Within GAM, a neutral F vacancy (site 1 of 3) in Rb3RhF6 (space group P-1) (30-atom cell) is found to have a total magnetic moment per cell of 1 Bohr magnetons and a largest atomic spin magnetic moment of 0.741 Bohr magnetons.

Neutral interstitial C (C_i) in tetragonal Zr2AuAg (space group No. 123) (32 atoms per supercell, pure elements as reference) was studied in MS1 (remark: doubtful: it includes the strain energy of another functional's geometry), where its energy of formation equals -0.3 eV.

Within r²SCAN+SOC, Sn substituting for Zr in Hf3ZrO (space group R-3m) (1 in 7) is found to have a density of states N(E) averaged over approximately E_F ± 0.4 eV of 0.673 states/eV per atom.

A Ca atom occupying a Ba lattice site (Ca_Ba) (site 2 of 2) in trigonal Ba3Sc2BiO9 (space group No. 164) (1 out of 6) was studied in mBEEF (remark: doubtful: it includes the strain energy of another functional's geometry), where its ΔE_sub equals 0.5 eV.

A neutral He interstitial in HfAuAl (space group P31m) (27-atom cell) was studied in r²SCAN, where its density of states N(E) averaged over approximately E_F ± 0.4 eV equals 0.362 states/eV per atom.

Within LAK, a Sb atom occupying a Si lattice site (Sb_Si) in tetragonal YAu2Si2 (space group No. 139) (1 out of 10) is found to have a density of states N(E) averaged over approximately E_F ± 0.4 eV of 0.209 states/eV per atom.

cubic molybdenum(IV) oxide(1 1 1) surface (space group No. 225) (film thickness 8.5 Å) was studied in r²SCAN+D3(BJ)-ATM, where its magnetization M equals 0.7 Bohr magnetons per atom.

A neutral S-on-Se antisite (site 3 of 4) in Sn2PtS2Se4 (space group P3m1) (63-atom cell, from the pure elements) was studied in HSE06 (remark: doubtful: it includes the strain energy of another functional's geometry), where its energy of formation equals 0.1 eV.

hexagonal Hf5In (space group No. 189) was studied in BEEF-vdW, where its density of states N(E) averaged over approximately E_F ± 0.4 eV equals 0.834 states/eV per atom.

A neutral O monovacancy (V_O) (site 2 of 2) in monoclinic HCrO2 (space group No. 9) (32 atoms per supercell) was studied in r²SCAN, where its average outward breathing displacement of the defect's nearest neighbours equals 0.002 Å and its maximum change in position of a host atom equals 0.049 Å.

A neutral Ga monovacancy (V_Ga) (site 3 of 3) in rhombohedral Ga3Al5P8 (space group No. 160) (48 atoms per supercell, pure elements as reference) was studied in GGA-PBEsol, where its energy of formation equals 4.6 eV.

Sc4Ir2PdZn (space group R-3m) was studied in HSE12s, where its density of states N(E) averaged over approximately E_F ± 0.4 eV equals 0.417 states/eV per atom.